Crystal; Space group; Theory; Shear modulus [GPa]; Young's modulus [GPa]
CuZn2Ta2N5; Cmc2_1, orthorhombic; r2SCAN; 52; 140
Hf2W2AlC3; P6_3/mmc, hexagonal; r2SCAN; 154; 381